Task: estimate the LAK on r2SCAN geometries result for an H atom (of a hydroxyl; nearest O at 1.042 and 1.48 Å; its O has Zn at 2.05 Å (which has 4 O), In at 2.10 Å (5 O), Zn at 2.10 Å (4 O)) at interstitial H (charge +1; as a hydroxyl; nearest metals Zn at 2.5 Å, In at 2.6 Å, Ga at 2.6 Å, Zn at 2.6 Å and Zn at 2.8 Å) in low-density non-crystalline InGaZnO₄ (mass density 4.75 g/cm³) (remark: such values missed their lab check, which had only other elements; a learned potential made the glass; includes a lasting rearrangement of the glass).
Answer: ²H quadrupole coupling constant C_Q 0.111 MHz and asymmetry parameter of the nuclear quadrupole interaction 0.19